Simulation summary

formula & symmetry & system & experiment & functional & remark & CBM depth below vacuum [eV] \\
\hline
ordered Ga0.5Al0.5Sb0.25As0.75 & R3m & (11-20) surface plane, 4.1 Å thick film & - & DFT-r2SCAN & - & 3.57 \\
ordered GeS0.5Se0.5 & - & 2D sheet & - & HSE06@PBE & - & 3.04 \\
wurtzite beryllium selenide & - & (11-20) surface plane, 11.0 Å thick film & - & DFT-PBE & - & 2.90 \\
ordered Cd0.8Zn0.2S0.4Se0.6 & Imm2 & (100) surface plane, 4.2 Å thick film & - & DFT-PBEsol & - & 3.77 \\
wurtzite indium antimonide & - & (11-20) surface plane, 9.4 Å thick film & InSb (F-43m): electron affinity 4.72 eV & DFT-PBEsol & - & 3.87 \\
diindium pentatelluride & Cmc2_1 & 2D sheet, 2 monolayers & - & rev-vdW-DF2 & - & 4.29 \\
MnZnOTe & P3m1 & (11-20) surface, 5.9 Å film & - & LDA+U & - & 4.14 \\
CuInSe2 & R3m & (11-20) surface, 8.2 Å film & CuInSe2 (chalcopyrite, I-42d): electron affinity 4.58 eV (300 K) & DFT-PBEsol & - & 4.52 \\
ScIn2GaO6 & P-6m2 & (11-20) surface plane, 6.9 Å thick film & - & DFT-PBE & - & 4.18 \\
barium disulfide & Cmmm & (100) surface plane, 4.3 Å thick film & - & DFT-PBE & - & 2.25 \\
CuPt-ordered Ga0.5Al0.5As & R3m & (11-20) surface plane, 6.0 Å thick film & - & revPBE+D3(BJ) & - & 4.73 \\
Mg2ZnS3 & P-3m1 & (11-20) surface plane, 3.6 Å thick film & - & HSE06@PBE & - & 3.22 \\
Sr2TiSnO6 & I4/m & (100) surface plane, 11.2 Å thick film & - & rev-vdW-DF2 & - & 3.89 \\
α-GeTe & R3m & (11-20) surface, 4.2 Å film & GeTe (R3m): electron affinity 4.2 eV (2e+20 carriers per cm³, from Al-Al2O3-GeTe junction, tunnelling) & DFT-r2SCAN & - & 4.09 \\
SnPt2S3Se3 & - & neutral Se vacancy (site 3 of 3) in a sheet, 27-atom cell & - & DFT-r2SCAN & - & 5.06 \\
titanium orthosilicate & Cmmm & (100) surface plane, 6.2 Å thick film & - & DFT-PBEsol & - & 4.62 \\
1T-hafnium diselenide & - & 2D sheet, 4 monolayers & - & DFT-PBE & - & 5.06 \\
antimony(III) telluride & - & Va_Te⁰ defect (6-fold site) in a sheet, supercell of 35 atoms & - & DFT-HSE06 & doubtful: the step to a band edge, which was taken from another method's bands, may not hold here & 4.34 \\
ordered Ga0.4Al0.6P0.8As0.2 & R3m & (11-20) surface plane, 3.9 Å thick film & - & DFT-PBEsol & - & 3.83 \\
ordered Sc0.5In0.5N & P3m1 & (11-20) surface plane, 8.9 Å thick film & - & r²SCAN+D3(BJ)-ATM & - & 3.17 \\
ordered Ge0.5Sn0.5S0.5Te0.5 & Amm2 & 2D sheet, layer count 1 & - & r²SCAN+rVV10 & doubtful & 3.71 \\
ordered InP0.6As0.4 & R3m & (11-20) surface plane, 4.2 Å thick film & - & DFT-PBEsol & - & 3.65 \\
magnesium silicon nitride & R-3m & (11-20) surface plane, 7.1 Å thick film & - & DFT-PBE & - & 2.92 \\
cristobalite-type AlPO4 & I-4 & (100) surface, 7.6 Å film & - & DFT-PBE & - & 4.70 \\
polar orthorhombic hafnia & Pca2_1 & (100) surface plane, 10.5 Å thick film & HfO2 (phase not stated): electron affinity 2.7 eV & DFT-PBEsol & - & 2.89 \\
ordered Mg0.5Zn0.5Cl2 & C2/m & 2D sheet, layer count 1 & - & PBE+D3(BJ) & - & 3.05 \\
MgSn3O4 & Pmm2 & 2D sheet, 2 monolayers & - & r²SCAN+rVV10 & doubtful & 3.81 \\
lithium borocarbide & P6_3/mmc & (11-20) surface plane, 8.2 Å thick film & - & DFT-r2SCAN & - & 3.24 \\
InGa2Se3 & - & 2D sheet & - & DFT-PBEsol & - & 3.84 \\
ordered Ga0.8Al0.2As & Cm & (11-20) surface plane, 6.0 Å thick film & - & DFT-PBEsol & - & 4.91 \\
ScAlN2 & P3m1 & (11-20) surface, 5.0 Å film & - & DFT-PBEsol & - & 2.60 \\
NaBeAs & P6_3/mmc & (11-20) surface plane, 3.8 Å thick film & - & HSEsol & - & 2.33 \\